At the HSE06 level, the La-Cu-Sn compound La2Cu2Sn (No. 71) shows a volume of 24.1 Å³ per atom.

At the PET-OMAD-S (machine-learned potential) level, Hf3TiRh4As4 (hafnium titanium rhodium arsenide) (No. 215) shows a bulk modulus of 163 GPa.

According to PBEsol, MgHf2C (magnesium hafnium carbide) (No. 194) (lattice fixed to that of MgTi2C) has a density of states within about 0.2 eV of the Fermi level of 0.747 states/eV per atom.

At the r2SCAN level, YScCu2O2S2 (No. 99) shows a volume of 14.4 Å³ per atom.